DFT results

Compound; Case; Functional; Remark; Average Born effective charge of O along the a axis [e]; Average O Born charge Z* parallel to b [e]; Average c-axis Born charge of oxygen [e]
Ruddlesden-Popper Sr5Ti4O13 with 2 La_Sr + 2 Al_Ti in a supercell of 2 formula units; lowest-energy arrangement found, stress-free, space group P-1, axes of the ideal Ruddlesden-Popper cell with a ≤ b; PBEsol on r2SCAN+rVV10 geometries; "not checked against measurements; its symmetry isn't settled"; -2.90; -2.90; -2.75
anatase TiO2 with 1 Ti replaced by Zn plus 1 Zn interstitial per 16 f.u.; lowest-energy atomic arrangement found, Pmm2 after optimization at zero stress, referred to ideal anatase axes a ≤ b; PBEsol on r2SCAN+rVV10 geometries; "not checked against measurements; functionals give different space groups"; -3.18; -3.09; -2.77
anatase-type TiO2–HfO2 superlattice with (100) stacking; period of 3 and 1 cation planes, zero-stress cell, symmetry P21/m, ideal anatase frame; PBEsol on r2SCAN+rVV10 geometries; not checked against measurements; -3.13; -3.02; -2.73